Computed values

At the r2SCAN+SOC level, lithium substituting for silver in Ag3Sr7 (space group #186) (8.33% Li-doped) shows a density of states within about 0.4 eV of the Fermi energy of 0.861 states/eV per atom.
According to DFT (PBEsol), Au6PtMg (space group #12) has a density of states within about 0.4 eV of the Fermi energy of 0.340 states/eV per atom.